Formula	Case	Functional	Remark	Atoms-in-molecules (AIM) charge of the reacting H atom at the transition state [e]	Atoms-in-molecules (AIM) charge of the reacting Hf atom at the transition state [e]
a-HfO2 with an OH site density of 6.7 sites/nm²	reaction O-H* + Hf(OiPr)4 → O-Hf(OiPr)3* + iPrOH (Hf(OiPr)4 = tetraisopropoxohafnium), slab cell with a surface area of 2.39 nm²	r2SCAN+rVV10	one patch of a glass that a learned potential made	0.63	2.72